Compound & System & Theory & Remark & Shortest Si–O bond [angstrom] & Maximum bond distance r_max(Si–O) [angstrom] & r(Si_surf–O_ads) [angstrom] \\
\hline
surface of dried amorphous SiO2, with exposed Si atoms under strain and 1.4 free OH per square nanometre & surface Si atom (bonded to 4 O, and to O of the adsorbate; 1.0 Å below the adsorbate-free surface's top heavy atom) beside intact adsorbed H2O, coverage 0.69 × 10¹⁴ cm⁻² & r2SCAN+rVV10 & one small patch, and a learned potential made the glass; the surface is metastable, as it has a lower form; at best metastable, as a reacted form is lower & 1.67 & 1.79 & 1.81 \\